Calculated properties

r2SCAN+rVV10 gives Cs2AgLuBr6 in Fm-3m, no. 225 an average electron effective mass of 0.29 m_0.
r2SCAN+rVV10 predicts that C11H8BrN3O in P-1, no. 2 has an average electron effective mass of 6.10 m_0.
r2SCAN predicts that Y3AgSiSe7 in P63, no. 173 has an average electron effective mass of 0.95 m_0.
r2SCAN+rVV10 predicts that Cs2RuBr2Cl4 in I4/mmm, no. 139 has an average electron effective mass of 19.00 m_0.
r2SCAN gives NaYAs2O7 in C2, no. 5 an average electron effective mass of 0.53 m_0.
r2SCAN+rVV10 predicts that HAs2PO6 in P21/c has an average electron effective mass of 1.30 m_0.
r2SCAN+U predicts that lithium manganese silicate in Pnma, no. 62 has an average electron effective mass of 0.51 m_0.
r2SCAN+U+rVV10 predicts that Fe2HBr6 in P-1 has an average electron effective mass of 43.00 m_0.
r2SCAN+rVV10 gives C18H10Br2N2O2S in C2/c, no. 15 an average electron effective mass of 6.40 m_0.
r2SCAN gives Rb2MgSnF6 in Fm-3m, no. 225 an average electron effective mass of 1.40 m_0.
r2SCAN gives Ba2TmRuO6 in Fm-3m an average electron effective mass of 0.87 m_0.
r2SCAN+rVV10 predicts that W3MoSe6S2 in P3m1, no. 156 has an average electron effective mass of 0.43 m_0.